Simulation summary

Formula, Space group, System, Theory, Average Te 3d5/2 core-electron binding energy (CEBE) in the core-hole approach [eV], Largest Te 3d5/2 core-level shift between any two sites [eV]
Te₇Tl₉, No. 12, element: Te, "r2SCAN, with a core hole", 572.02, 1.32